First-principles data

Formula	Case	Functional	Remark	Result
gas-phase dissociation ScCp2(SH) → ScCp2 + SH	-	r2SCAN-D4//ωB97X-D3(BJ)	not checked against measurements	energy required to break the bond at T = 0 K 3.83 eV
monolayer of In₂Se₂Te adopting the α-In₂Se₃ structure, layer sequence Se–In–Te–In–Se from top to bottom	relaxed from a polar start, fourfold metal below and sixfold above	HSE06 on r2SCAN+rVV10 geometries	not checked against measurements; another form is lower than the polar one	out-of-plane polarization P_2D (positive upward) -10.47 pC/m; electrostatic potential difference (top vacuum minus bottom vacuum) -1.182 V